Computed values

## cyclo-CH2CH2CH2CH2CHCH adsorbed on Mo(111)
detailed balance with unit sticking on r2SCAN+rVV10//rev-vdW-DF2 results
remark: the same calculation in rev-vdW-DF2 missed its lab check on binding energies
log10 k_des (s⁻¹) at 200 °C: -2.7
log10 k_des (s⁻¹) at 300 °C: 0.9
log10 k_des (s⁻¹) at 400 °C: 3.4

## RuF3(ads) on Ru(0001)
detailed balance with unit sticking on rev-vdW-DF2 results
remark: this method missed its lab check on binding energies; some starts fell apart, so it may be short-lived
log10 k_des (s⁻¹) at 200 °C: -28.6
log10 k_des (s⁻¹) at 300 °C: -20.3
log10 k_des (s⁻¹) at 400 °C: -14.5